Crystal & Symmetry & System & Theory & Remark & Result & measured \\
\hline
In2 Mg9 Sn1 & P4/mmm & Ag at the Mg position (site 1 of 4), 1 of 36 replaced & DFT-r2SCAN & - & density of states within about 0.4 eV of the Fermi energy 0.373 states/eV per atom & - \\
scheelite-type YVO4 & - & - & DFT (LDA) & - & computed widest band gap in the vicinity of the Fermi level 2.730 eV; computed electronic gap between occupied and empty levels 2.730 eV & YVO4 (I41/amd): optical gap 4.0 eV (absorption edge, approximate) \\
Ca1 Ga3 Zn1 & - & film with its surfaces parallel to the (100) planes, slab thickness of about 8 Å & DFT-PBEsol & - & workfunction 4.03 eV & - \\
Ga4 I1 In4 Te7 & Imma & widely separated impurity pair & DFT-HSE06 & - & computed electronic gap between occupied and empty levels 0.000 eV & - \\
Fe2 Ta1 Ti5 & P-4m2 & - & DFT-r2SCAN & - & heat of formation 0.11 eV atom⁻¹ & - \\
(10-11)-oriented Ru1 V2 surface & P-3m1 & thickness t = 10.7 Å & HSE12s & - & workfunction 3.94 eV & - \\
Rb2Li2ZnCdSe4 & C222 & - & WC & doubtful: it includes the strain energy of another functional's geometry & energy of mixing ΔE_mix (reference states: RbLiZnSe2 and RbLiCdSe2, both in space group I-4m2) -2.886 meV atom⁻¹ & - \\
Co1 Fe1 Ni2 & P4/mmm & neutral Ni vacancy defect, 32-atom cell, chemical potentials of the pure elements & DFT-r2SCAN & - & energy of formation 2.05 eV & - \\
F6 Hg1 Tl1 & P-1 & two-dimensional crystal, layer count 2 & rev-vdW-DF2 & - & average nearest-neighbor distance 2.079 Å; thickness between the outermost atoms 6.921 Å; mean interlayer distance 4.119 Å & - \\
Au7Ag5 & C2/m & Zn substituting for Ag (next to 5 Ag and 7 Au), 1 in 15 & r2SCAN+rVV10+SOC & doubtful: it includes the strain energy of another functional's geometry & substitution energy -0.25 eV & - \\
Sc3AgAl3Ge2 & P31m & neutral Sc-on-Al antisite, 27-atom cell & DFT-PBEsol & - & density of states within about 0.4 eV of the Fermi energy 0.588 states/eV per atom & - \\
ScInAl6N8 & C2/m & neutral In-on-Al antisite (site 2 of 3), 32-atom cell & DFT-r2SCAN & - & computed widest band gap in the vicinity of the Fermi level 2.492 eV; computed electronic gap between occupied and empty levels 2.492 eV & - \\
ordered CdTe0.25Se0.75 & P-43m & - & DFT-r2SCAN & - & density 5.555 g/cm3; average nearest-neighbor distance 2.689 Å; unit-cell parameter a 6.244 Å; mean Se–neighbor distance (4 nearest neighbors) 2.674 Å; mean Te–neighbor distance (4 nearest neighbors) 2.797 Å & - \\
ordered PtS0.75Se1.25 & - & two-dimensional crystal & DFT-r2SCAN & doubtful & E_vac − E_CBM 4.21 eV & - \\
(10-10)-oriented Au2 Ni1 Sc3 surface & P-3m1 & thickness t = 8.0 Å & DFT-PBEsol & - & workfunction 3.46 eV & - \\
Nb2W3Mo4 & P-3m1 & (11-20) surface, 4.5 Å film & DFT-PBEsol & - & workfunction 4.45 eV & - \\
UPtAl & P-62m & Sn substituting for Al, 1 in 9 & DFT-PBEsol & - & unit-cell parameter a 6.902 Å; cell parameter along the c axis 4.142 Å; mean distance between the dopant and its 12 nearest neighbours 3.039 Å; change in average atomic volume 1.513 % & - \\
Al5 Sr1 Zn2 & Immm & Cd at the Al position (7-fold site), 1 of 20 replaced & r2SCAN+D4+SOC & - & density of states within about 0.4 eV of the Fermi energy 0.250 states/eV per atom & - \\
Al1 Au1 C2 Nb4 & P-6m2 & - & DFT-PBEsol & - & density of states within about 0.2 eV of the Fermi energy 0.368 states/eV per atom; isotropic shear modulus μ (Hill approximation) 106.5 GPa; Young's modulus E in the Hill approximation 271.3 GPa; C11 339.0 GPa; C12 119.2 GPa; C13 142.1 GPa & - \\
Ga1 N1 O1 Zn1 & Pmc2_1 & - & DFT-HSE06 & - & computed widest band gap in the vicinity of the Fermi level 2.650 eV; computed electronic gap between occupied and empty levels 2.650 eV & - \\
delafossite YCuO2 & R-3m & Nb substituting for Cu, 14.3% Nb & DFT-r2SCAN & - & unit-cell parameter a 3.516 Å; cell parameter along the c axis 17.10 Å & - \\
Al1 In1 Zn1 Zr1 & Pmmm & - & DFT-HSE06 & - & density of states within about 0.4 eV of the Fermi energy 0.226 states/eV per atom & - \\
(11-20)-oriented Co1 Cu1 Ni2 surface & R-3m & thickness t = 4.9 Å & r2SCAN+rVV10 & - & surface formation energy 2.67 J m⁻² & - \\
In1 S3 Sc1 & Cmc2_1 & two-dimensional crystal, layer count 2 & HSE06+D3 & - & computed minimum direct band gap 3.056 eV & - \\
(110)-oriented Ag1 Se1 Y2 surface & Cmcm & thickness t = 3.9 Å & HSEsol & - & computed band gap 0.00 eV & - \\
Fr1 H2 Na1 & P4/nmm & - & DFT-r2SCAN & - & effective mass of electrons 0.43 m_0 & - \\
2H-NbSe2 & - & neutral Nb vacancy defect, 24-atom supercell & DFT (LDA) & - & density of states within about 0.4 eV of the Fermi energy 0.621 states/eV per atom & - \\
CaYPd8B2 & P-31m & neutral Pd vacancy (12-fold site), 36-atom cell, from the pure elements & DFT-r2SCAN & - & energy of formation 1.66 eV & - \\
As4 Ga7 P3 & R3 & Te at the As position (site 2 of 2), 1 of 8 replaced & DFT-PBEsol & doubtful & substitution energy 1.08 eV & - \\
S3 Se2 Ta1 Te1 Zr2 & Cm & - & MACE-MPA-0 (machine-learned potential) & doubtful: it includes the strain energy of another functional's geometry & heat of formation -1.17 eV atom⁻¹ & - \\
chalcopyrite CdSnP2 & I-42d & Au substituting for Sn, 1 in 8 & DFT-HSE06 & - & computed widest band gap in the vicinity of the Fermi level 0.707 eV; computed electronic gap between occupied and empty levels 0.000 eV & undoped CdSnP2 (chalcopyrite, I-42d): band gap 1.17 eV (direct, lowest interband transition A) \\
Al1 In2 N6 Sc3 & P2/m & Si at the In position, 1 of 4 replaced & DFT-r2SCAN & - & unit-cell parameter a 5.468 Å; cell length b 3.169 Å; cell parameter along the c axis 7.717 Å; mean distance between the dopant and its 6 nearest neighbours 2.088 Å; change in average atomic volume -1.447 % & - \\